DFT results

Within DFT-HSE06, a Si atom (bonded to 1 H at 1.53 Å, 1 O at 1.72 Å and 3 Si at 2.33 to 2.50 Å; bonded to the added H; 0.4 Å into the Si from the interface) at interstitial H (charge -1; 0.5 Å into the amorphous SiO2 from the interface) in a stack of SiO2/Si(111) interface (remark: one small model of the interface) is found to have a ground-state intrinsic atomic orbital (IAO) charge on the silicon atom of 0.53 e.